CaGeSBr (P-3m1) by r2SCAN+rVV10 -> density 3.46 g/cm³, energy above competing phases 23 meV/atom, cohesive energy 4.25 eV/atom
BiP (C2/m, no. 12) by PBEsol -> density 7.12 g/cm³, energy above competing phases 74 meV/atom, states at Fermi level 0.29 per eV per atom
Nb8CuCd (P4mm, no. 99) by r2SCAN -> density 8.63 g/cm³, energy above competing phases 55 meV/atom, cohesive energy 5.59 eV/atom, states at Fermi level 0.88 per eV per atom
ordered BeTe0.25Se0.75 (P-43m, no. 215) by r2SCAN+rVV10 -> density 4.53 g/cm³, energy above competing phases 34 meV/atom, cohesive energy 4.06 eV/atom
SrAl5Si (P4/mmm, no. 123) by r2SCAN -> density 2.81 g/cm³, energy above competing phases 318 meV/atom, cohesive energy 3.40 eV/atom, states at Fermi level 0.39 per eV per atom
WB4 (P63/mmc, no. 194) by r2SCAN -> density 9.13 g/cm³, energy above competing phases 8 meV/atom, cohesive energy 6.79 eV/atom, states at Fermi level 0.09 per eV per atom
InAlSe3 (Cm, no. 8) by r2SCAN+rVV10 -> density 4.69 g/cm³, energy above competing phases 28 meV/atom, cohesive energy 3.72 eV/atom
Na3Li9Ag6BiSb5 (P-4m2) by r2SCAN -> density 5.72 g/cm³, energy above competing phases 28 meV/atom, cohesive energy 2.53 eV/atom